According to optB88-vdW on rev-vdW-DF2 geometries, an ordered monolayer of the amine C18H39N (R-NH2 → RNH2*, R = octadecyl) on bare Cu(111) (3.64 molecules per nm², 1 per cell) (remark: not checked against measurements) has an average reaction energy per adsorbate (uncoated surface and gas as reference, negative = favourable) of -2.69 eV.
At the BEEF-vdW on rev-vdW-DF2 geometries level, an ordered monolayer of the thiol C12H23F3S (R-SH → RS* + H*, R = 12,12,12-trifluorododecyl, H* on a surface anion) on adsorbate-free monoclinic WO₃(001) surface (packing density 3.69 molecules/nm², 2 per supercell) (remark: not checked against measurements; protons moved, so the layer isn't quite the equation's product) shows an average reaction energy per adsorbate (uncoated surface and gas as reference, negative = favourable) of -1.41 eV.
At the r2SCAN+rVV10 on rev-vdW-DF2 geometries level, an ordered monolayer of the phosphonic acid C8H19O3P (R-PO(OH)2 → RPO3* + H2, R = octyl) on bare (100) surface of TiN (packing density 4.48 molecules/nm², 2 per supercell) (remark: not checked against measurements) shows an average reaction energy per adsorbate (uncoated surface and gas as reference, negative = favourable) of -3.55 eV and a surface work function prior to functionalisation of 2.79 eV.
At the optB88-vdW on rev-vdW-DF2 geometries level, an ordered monolayer of the carboxylic acid C19H38O2 (R-COOH → RCOO* + ½ H2, R = octadecyl) on (110) face of bare molybdenum (packing density 4.09 molecules/nm², 2 per supercell) (remark: not checked against measurements; a carboxylate has bent over, and binds through its carbon too) shows an average reaction energy per adsorbate (uncoated surface and gas as reference, negative = favourable) of -4.45 eV.
According to BEEF-vdW on rev-vdW-DF2 geometries, an ordered monolayer of the alkyne C6H10 (R-C≡CH → RCC* + ½ H2, R = butyl) on (0001) face of bare ruthenium (packing density 5.29 molecules/nm², 1 per supercell) (remark: not checked against measurements) has an average reaction energy per adsorbate (uncoated surface and gas as reference, negative = favourable) of -2.14 eV and a surface work function prior to functionalisation of 5.23 eV.
At the r2SCAN+rVV10 on rev-vdW-DF2 geometries level, an ordered monolayer of the carboxylic acid C3H6O2 (R-COOH → RCOO* + H*, R = ethyl, H* on a surface anion) on clean α-Al₂O₃(0001) surface (packing density 5.11 molecules/nm², 1 per supercell) (remark: not checked against measurements) shows an average reaction energy per adsorbate (uncoated surface and gas as reference, negative = favourable) of -2.45 eV.
According to optB88-vdW on rev-vdW-DF2 geometries, an ordered monolayer of the carboxylic acid C12H22O2 (R-COOH → RCOO* + H*, R = undec-10-enyl, H* on a surface anion) on bare monoclinic HfO2(-111) (4.58 molecules per nm², 2 per cell) (remark: not checked against measurements) has an average reaction energy per adsorbate (uncoated surface and gas as reference, negative = favourable) of -3.29 eV.
According to optB88-vdW on rev-vdW-DF2 geometries, an ordered monolayer of the alcohol C12H26O (R-OH → RO* + H*, R = dodecyl, H* on a surface anion) on bare anatase TiO2(101) (2.58 molecules per nm², 1 per cell) (remark: not checked against measurements; protons moved, so the layer isn't quite the equation's product) has an average reaction energy per adsorbate (uncoated surface and gas as reference, negative = favourable) of -2.36 eV.
According to rev-vdW-DF2, an ordered monolayer of the phosphonic acid C12H27O3P (R-PO(OH)2 → RPO3* + H2, R = dodecyl) on (110) face of bare tantalum (packing density 4.35 molecules/nm², 1 per supercell) (remark: not checked against measurements) has an average reaction energy per adsorbate (uncoated surface and gas as reference, negative = favourable) of -4.72 eV, a ΔE_rxn per unit area (vs uncoated surface + gas, negative if exothermic) of -20.5 eV/nm² and a surface work function prior to functionalisation of 4.98 eV.
At the optB88-vdW on rev-vdW-DF2 geometries level, an ordered monolayer of the carboxylic acid C9H18O2 (R-COOH → RCOO* + ½ H2, R = octyl) on (0001) face of bare cobalt (packing density 3.81 molecules/nm², 1 per supercell) (remark: not checked against measurements) shows an average reaction energy per adsorbate (uncoated surface and gas as reference, negative = favourable) of -2.00 eV.
According to r2SCAN+rVV10 on rev-vdW-DF2 geometries, an ordered monolayer of the aminosilane C16H34F3NSi (O-H* + R-SiMe2(NMe2) → O-SiMe2R* + HNMe2, R = 12,12,12-trifluorododecyl) on α-cristobalite SiO2(101) with 4.9 single silanols per nm² (2.45 molecules per nm², 2 per cell) (remark: not checked against measurements) has an average reaction energy per adsorbate (uncoated surface and gas as reference, negative = favourable) of -1.72 eV.
According to r2SCAN+rVV10 on rev-vdW-DF2 geometries, an ordered monolayer of the thiol C6H6S (R-SH → RS* + H*, R = phenyl, H* on a surface anion) on bare monoclinic ZrO2(-111) (2.25 molecules per nm², 1 per cell) (remark: not checked against measurements) has an average reaction energy per adsorbate (uncoated surface and gas as reference, negative = favourable) of -2.15 eV.
According to optB88-vdW on rev-vdW-DF2 geometries, an ordered monolayer of the alcohol C18H38O (R-OH → RO* + ½ H2, R = octadecyl) on (110) face of bare tungsten (packing density 3.54 molecules/nm², 1 per supercell) (remark: not checked against measurements) has an average reaction energy per adsorbate (uncoated surface and gas as reference, negative = favourable) of -3.72 eV.
According to r2SCAN+rVV10 on rev-vdW-DF2 geometries, an ordered monolayer of the silanetriol C2H8O3Si (O-H* + R-Si(OH)3 → O-Si(OH)2R* + H2O, R = ethyl) on β-Si₃N₄(0001) terminated with 6.0 OH nm⁻² and 6.0 NH nm⁻² (packing density 2 molecules/nm², 1 per supercell) (remark: not checked against measurements; the silanes aren't cross-linked) has an average reaction energy per adsorbate (uncoated surface and gas as reference, negative = favourable) of -0.81 eV.
According to BEEF-vdW on rev-vdW-DF2 geometries, an ordered monolayer of the phosphonic acid C18H39O3P (R-PO(OH)2 → RPO3H* + H*, R = octadecyl, H* on a surface anion) on bare wurtzite ZnO(10-10) (3.98 molecules per nm², 2 per cell) (remark: not checked against measurements; a proton has passed between the heads, so the equation gives their average form) has an average reaction energy per adsorbate (uncoated surface and gas as reference, negative = favourable) of -3.66 eV.
According to BEEF-vdW on rev-vdW-DF2 geometries, an ordered monolayer of the carboxylic acid C5H10O2 (R-COOH → RCOO* + ½ H2, R = butyl) on (111) face of bare silver (packing density 3.97 molecules/nm², 2 per supercell) (remark: not checked against measurements) has an average reaction energy per adsorbate (uncoated surface and gas as reference, negative = favourable) of -0.34 eV and a surface work function prior to functionalisation of 4.67 eV.